Calculated properties

Task: estimate the r2SCAN+rVV10 result for BaMg$_{2}$As$_{2}$(0001) on top of Nd$_{2}$O$_{2}$Te(101), coincidence cell 2.
Answer: interfacial work of separation 1.13 J m-2, shortest distance across the interface 1.98 Å and interfacial dipole 1.87 eV

Q: What does HSE06 + spin-orbit coupling give for the ZnCdSe (Zn fraction 0.3125)/Hg$_{0.25}$Zn$_{0.25}$Cd$_{0.1875}$Mg$_{0.3125}$S$_{0.375}$Se$_{0.625}$ interface on InP(001)?
A: The conduction band offset ΔE$_{c}$ (positive if lower in Zn$_{0.3125}$Cd$_{0.6875}$Se) is 0.00672 eV, the valence band offset ΔE$_{v}$ (positive if lower in Hg$_{0.25}$Zn$_{0.25}$Cd$_{0.1875}$Mg$_{0.3125}$S$_{0.375}$Se$_{0.625}$) is 0.243 eV, the calculated energy gap of Zn$_{0.3125}$Cd$_{0.6875}$Se is 1.56 eV and the calculated energy gap of Hg$_{0.25}$Zn$_{0.25}$Cd$_{0.1875}$Mg$_{0.3125}$S$_{0.375}$Se$_{0.625}$ is 1.81 eV.

Task: estimate the r2SCAN+rVV10 with HSE06 band edges result for a SrZnF$_{4}$(101)/CuInS$_{2}$(101) heterostructure.
Answer: valence band offset ΔE$_{v}$ (positive if lower in CuInS$_{2}$) -4.21 eV and conduction band offset ΔE$_{c}$ (positive if lower in CuInS$_{2}$) 2.26 eV

Task: estimate the r2SCAN+rVV10 result for MgSb$_{2}$O$_{6}$(001) on top of Ge(100), coincidence cell 2.
Answer: interfacial work of separation 2.66 J m-2, shortest distance across the interface 1.76 Å and interfacial dipole 1.07 eV

Q: What does r2SCAN+rVV10 give for Sn(110) on top of Ni$_{2}$B(211), coincidence cell 3?
A: The interfacial work of separation is 2.54 J m-2, the shortest distance across the interface is 2.44 Å and the Φ(Sn) − Φ(Ni$_{2}$B) is -0.779 eV.

Q: What does r2SCAN+rVV10 give for V(110) bonded to rutile-structured TiO$_{2}$(101)?
A: The interfacial spacing d is 1.33 Å.

Task: estimate the r2SCAN+rVV10 with HSE06 band edges result for a BaSe(100)/SnO$_{2}$(110) heterostructure.
Answer: valence band offset ΔE$_{v}$ (positive if lower in SnO$_{2}$) 2.95 eV and conduction band offset ΔE$_{c}$ (positive if lower in SnO$_{2}$) 2.76 eV

Task: estimate the r2SCAN+rVV10 result for HfW$_{2}$(110) on top of La$_{2}$TiO$_{5}$(001).
Answer: shortest distance across the interface 2.02 Å and interfacial dipole 1.99 eV

Task: estimate the r2SCAN+rVV10 result for Fe$_{3}$Si(111) on top of TiSi$_{2}$(001) (Fddd).
Answer: interfacial work of separation 4.09 J m-2, shortest distance across the interface 2.24 Å and Φ(Fe$_{3}$Si) − Φ(TiSi$_{2}$) 0.0553 eV

Q: What does r2SCAN+rVV10 give for I4/mmm MoSi2(001) on R-3m CuAlO2(01-12) (remark: this method failed a lab check: work of separation)?
A: The interfacial work of separation is 1.27 J m-2.

Q: What does HSE06 + spin-orbit coupling give for the Ge/SiGe (Ge fraction 0.5) interface on Si$_{0.09375}$Ge$_{0.90625}$(001)?
A: The conduction band offset ΔE$_{c}$ (positive if lower in Ge) is -0.322 eV, the valence band offset ΔE$_{v}$ (positive if lower in Si$_{0.5}$Ge$_{0.5}$) is 0.338 eV, the calculated energy gap of Ge is 0.712 eV and the calculated energy gap of Si$_{0.5}$Ge$_{0.5}$ is 0.727 eV.

Q: What does r2SCAN+rVV10 give for Co$_{2}$MnGe(110) on top of AlGaAs$_{2}$(100) [zincblende (110)]?
A: The shortest distance across the interface is 2.33 Å and the interfacial dipole is 0.554 eV.

Task: estimate the r2SCAN+rVV10 result for Cu(111) bonded to SrO(001) (remark: this method failed a lab check: a work of adhesion's change between two substrates).
Answer: interfacial work of separation 0.820 J m-2, metal–substrate work of adhesion W$_{a}$ (not exceeding 2σ_metal) 0.817 J m-2 and θ$_{c}$ 124 degrees

Task: estimate the r2SCAN+rVV10 result for Zr$_{5}$Si$_{3}$(10$\bar{1}$0) on top of CaS(100).
Answer: shortest distance across the interface 2.69 Å and interfacial dipole 1.62 eV

Q: What does r2SCAN+rVV10 with HSE06 band edges give for ZrS(001) deposited on 4H SiC(11$\bar{2}$0) (remark: this method failed a lab check: a barrier's change between two metals on one substrate)?
A: The n-type Schottky barrier height is 1.15 eV and the p-type Schottky barrier height is 1.99 eV.

Task: estimate the r2SCAN+rVV10 result for MgPd(110) on top of TiSi$_{2}$(010) (Fddd).
Answer: interfacial work of separation 2.41 J m-2, shortest distance across the interface 2.31 Å and Φ(MgPd) − Φ(TiSi$_{2}$) -0.114 eV